Computed values

HSE06 run on Hg2ZnS3 (Cc) finished: effective mass of electrons = 0.11 m₀
r2SCAN0 run on CdLiKSe2 (I-4m2) finished: computed bandgap energy = 3.29 eV
LDA run on Pd2IrNb3 (P4/mmm) finished: D(E) averaged from about 0.2 eV below to about 0.2 eV above EF = 0.756 states/eV per atom
PET-OMat-S (machine-learned potential) run on ZrTe (P-6m2) finished: lowest Γ-point phonon frequency excluding acoustic modes (imaginary reported as negative) = 203.7 cm-1
r²SCAN run on Zn3PbTe4 (R3m) finished: effective mass of electrons = 0.50 m₀
HSE06 run on AlB2-type yttrium diboride finished: lowest Γ-point phonon frequency excluding acoustic modes (imaginary reported as negative) = 359.2 cm-1
vdW-DF-cx run on Rh3IrYCa (R3m), sheared by +2.4% between the [0001] and [1-100] axes finished: D(E) averaged from about 0.2 eV below to about 0.2 eV above EF = 0.834 states/eV per atom, strain energy = 1.882 meV atom⁻¹, shear component of the stress tensor = 1.426 GPa
r²SCAN run on ordered Ti0.5Zr0.5C (R-3m) (remark: without LO-TO splitting) finished: ω_max(Γ) = 696 cm-1